DFT results

[DFT-LDA] Rh6NiPt (Cmmm): calculated Eg = 0.00 eV
[HSE] SrAg2Zn (R3m), (11-20) facet, t_film = 9.1 Å: calculated Eg = 0.00 eV
[HSE] Zr5C4 (R-3m), (10-11) facet, t_film = 11.5 Å: calculated Eg = 0.00 eV
[r²SCAN] Co3Cu (P4/mmm), (110) facet, t_film = 8.7 Å: calculated Eg = 0.00 eV
[rVV10] NbW2S3Te3 (Cm): calculated Eg = 0.00 eV
[HSE03] TaNbGe (Pnma), (001) facet, t_film = 12.7 Å: calculated Eg = 0.00 eV
[GGA-PBEsol] TaV5W6, (001)-cut slab, t_film ≈ 13 Å, surface ∥ parent {110}_cubic, outermost V → Nb: calculated Eg = 0.00 eV
[GGA-PBEsol] Ba2CaAg2S4 (C2/m): calculated Eg = 1.39 eV
[HISS] Sc5TiIn6 (Immm), (001) facet, t_film = 19.9 Å: calculated Eg = 0.00 eV
[HISS] TiIr5 (Cmmm): calculated Eg = 0.00 eV
[HSE] PtAl4Ge, (101) film, about 14 Å thick (on the ordered crystal's own axes), with Ga for the outermost Al: calculated Eg = 0.00 eV
[HSE12] Ti2ZrS3Se3 (R3): calculated Eg = 0.83 eV
[r2SCAN+D3(BJ)] Na2HfI6 (R-3), freestanding sheet, 2-layer slab: calculated Eg = 2.76 eV
[r2SCAN+D4] Ag2Cu2In (R-3m): calculated Eg = 0.00 eV
[HSE] In2PSb (Ima2), (100) facet, t_film = 10.9 Å: calculated Eg = 1.16 eV
[DFT-LDA] Mg6MnGa2, (10-10)-cut slab, roughly 14 angstroms thick, using the ordered phase's crystallographic axes (remark: not the ground state): calculated Eg = 0.00 eV
[optPBE-vdW] Hf2ZrTiN4 (R-3m), (11-20) facet, t_film = 6.3 Å: calculated Eg = 0.00 eV
[evGW0@r2SCAN] Rb4Al3In3 (Imm2): calculated Eg = 0.41 eV
[HSE] AgZnInTe3 (Cm): calculated Eg = 1.00 eV
[HSE] Ca2Mg10AlIn2Ga (C2): calculated Eg = 0.00 eV
[HSE] FeAsTe (P21/c): calculated Eg = 1.51 eV
[HSE] Hf2TaRu (P4/mmm): calculated Eg = 0.00 eV
[v2-sregTM] NbW2AlN4 (P3m1), (11-20) facet, t_film = 7.5 Å: calculated Eg = 0.00 eV
[HISS] Sc5In2Al (I4/mmm), (100) surface, 11.1 Å film: calculated Eg = 0.00 eV
[GW (G₀W₀@r2SCAN)] Cs4K4Te3Se (I4mm): calculated Eg = 3.56 eV
[r²SCAN] Ni3Au2In2 (R-3m), (0001) surface, 13.3 Å film: calculated Eg = 0.00 eV
[HSE] Sc5SiTe4 (I4/m): calculated Eg = 0.00 eV
[HSE] Ti2V2C3 (C2/m), (001) facet, t_film = 4.9 Å: calculated Eg = 0.00 eV
[r2SCAN+rVV10] FeSi (Pm-3m), (110) surface, 9.7 Å film: calculated Eg = 0.00 eV [measured: bulk FeSi (cubic, P213): band gap 0.06 eV (approximate, below 100 K; gap closes at higher temperature)]
[HSE] Zr4PtCu (I422), (100) facet, t_film = 6.6 Å: calculated Eg = 0.00 eV
[HISS] Zr2N2O (I4/mmm), (101) facet, t_film = 11.3 Å: calculated Eg = 3.70 eV
[HISS] La2C2O, (010)-cut slab, roughly 9 angstroms thick, using the ordered phase's crystallographic axes, outermost carbon atoms replaced by silicon: calculated Eg = 0.00 eV